Computed values

Q: What does optB88-vdW give for hexagonal Ga2AlAs3 (P63mc)?
A: The hole eff. mass (directional harmonic avg.) is 0.077 m₀.